## SrMn₂BiO₆ (strontium manganese bismuth oxide) in #107, -2.4% strain applied along the [100] axis
DFT-r2SCAN results
magnetic moment per atom: 0.70 μB per atom

## Cr₂WMoN₄ (chromium tungsten molybdenum nitride) in #25, +1.5% biaxial strain parallel to (001), zero out-of-plane strain
DFT-r2SCAN results
magnetic moment per atom: 0.47 μB per atom

## CoSBr in Pmmn
DFT-r2SCAN results
magnetic moment per atom: 0.00 μB per atom

## NaMnH₄ (sodium manganese hydride) in #65
DFT-PBEsol results
magnetic moment per atom: 0.48 μB per atom

## CoCuPt in P63/mmc
DFT-PBE results
magnetic moment per atom: 0.71 μB per atom

## intermetallic CoTi in #221, same cell size and shape as CoAl
DFT-PBE results
remark: doubtful
magnetic moment per atom: 0.25 μB per atom

## MoReSe4 in P-6m2
rSCAN results
magnetic moment per atom: 0.17 μB per atom

## HfMn₆Sn₄Ge₂ (hafnium manganese tin germanide) in #191
DFT-PBEsol results
magnetic moment per atom: 0.95 μB per atom

## FeNi₃B₂ (iron nickel boride) in #42
DFT-PBEsol results
magnetic moment per atom: 0.34 μB per atom

## CrMnSb₂ (chromium manganese antimonide) in #164
DFT-PBE results
magnetic moment per atom: 1.43 μB per atom

## ZrTaCoSi2 in I-4m2, -3% biaxial strain in the (001) plane, other dimensions held
DFT-PBEsol results
magnetic moment per atom: 0.31 μB per atom

## BaTa₂V₂O₁₁ (barium tantalum vanadium oxide) in #166
DFT-r2SCAN results
magnetic moment per atom: 0.00 μB per atom

## CaCu5-type LaNi₅, under biaxial strain of -1.6% in the (0001) plane
WC results
magnetic moment per atom: 0.18 μB per atom

## RuCoNi2Al4 in R-3m, +1.6% biaxial strain in the (0001) plane, other dimensions held
revPBE results
magnetic moment per atom: 0.16 μB per atom

## Tl2MnCoBr6 in P-3m1, +2.25% biaxial strain in the (0001) plane, other dimensions held
DFT-PBEsol results
magnetic moment per atom: 0.80 μB per atom

## Mn₃Co₃S₈ (manganese cobalt sulfide) in #166, under biaxial strain of +1.2% in the (0001) plane
DFT-PBE results
magnetic moment per atom: 0.44 μB per atom

## Sr3Ru2SnO9 in Cmmm, -1.5% biaxial strain in the (001) plane
DFT-PBE results
magnetic moment per atom: 0.28 μB per atom

## MgMnS₂ (magnesium manganese sulfide) in #12, shear strain of +1.5% between the [001] and [010] directions
DFT-PBE results
magnetic moment per atom: 0.00 μB per atom

## MnNi in Amm2, +1% uniaxial strain along [010]
DFT-PBEsol results
magnetic moment per atom: 0.00 μB per atom

## TiNbO4 in I-4m2, +1.6% uniaxial strain along [110], other dimensions held
TPSS results
magnetic moment per atom: 0.11 μB per atom

## intermetallic CoCu in #65, pressurized to 20 GPa
DFT-PBEsol results
magnetic moment per atom: 0.79 μB per atom

## CoNiO₄ (cobalt nickel oxide) in #166, -3% strain applied along the [11-20] axis
PBE+D3(BJ) results
magnetic moment per atom: 0.17 μB per atom

## intermetallic Fe₂Co in #69, under biaxial strain of -0.75% in the (010) plane
DFT (LDA) results
magnetic moment per atom: 2.28 μB per atom

## TiCo2Al in P4/mmm
DFT-PBE results
magnetic moment per atom: 0.25 μB per atom
expt.: TiCo2Al (L2_1, Fm-3m): saturation moment per atom = 0.177 μB

## Mn₃Pb₂O₉ (manganese lead oxide) in #9
DFT-r2SCAN results
magnetic moment per atom: 0.50 μB per atom

## Pt₂MgCoO₄ (platinum magnesium cobalt oxide) in #10
DFT-PBEsol results
magnetic moment per atom: 0.03 μB per atom

## K₄CrPtF₁₂ (potassium chromium platinum fluoride) in #166, under biaxial strain of +0.5% in the (0001) plane
HSEsol results
magnetic moment per atom: 0.11 μB per atom

## intermetallic FePt₃ in #123, under biaxial strain of +1.5% in the (001) plane
DFT-PBEsol results
magnetic moment per atom: 0.00 μB per atom
expt.: unstrained FePt3 (disordered fcc, Fm-3m): saturation moment per atom = 1 μB (disordered by cold working, low temperature)

## Mg₃Co₅O₈ (magnesium cobalt oxide) in #6
DFT-PBEsol results
remark: not the ground state
magnetic moment per atom: 0.94 μB per atom

## Rb₂FeSi₂O₆ in #20
DFT-r2SCAN results
magnetic moment per atom: 0.36 μB per atom

## TiTa₂NbO₈ (titanium tantalum niobium oxide) in #65
DFT-r2SCAN results
magnetic moment per atom: 0.20 μB per atom

## Hf₂WTiO₈ (hafnium tungsten titanium oxide) in #35
SCAN results
magnetic moment per atom: 0.17 μB per atom